## Sb2TaNbS8, ultrathin sheet
DFT (PBE) results
remark: doubtful: the cell and its end members may not have kept one structure
E_mix (reference: SbNbS4 and SbTaS4 sheets of the same type): -0.775 meV per atom